formula, symmetry, system, theory, remark, result
γ-TiAl, P4/mmm, -, PW91, -, out-of-plane (c-axis) ρλ product 10.77 10⁻¹⁶ Ω m²
NbW, Cmme, -, r2SCAN, -, calculated energy band gap 0.0 eV
In3Al6CN8, P1, pair in the middle configuration, r2SCAN, doubtful: the reference from which the result counts may be unsound, pair binding energy (negative = bound) -0.219 eV
LiCrO2, C2/m, "neutral Cr-on-Li antisite, 32-atom cell, from the pure elements", PBE, -, formation energy E_f 4.2 eV